compound & space group & functional & remark & energy of mixing from CdSnO3 and SrSnO3 in the R-3 structure [meV/atom] \\
\hline
SrCdSn$_{2}$O$_{6}$ & R3 & HISS & doubtful: it includes the strain energy of another functional's geometry & -0.161 \\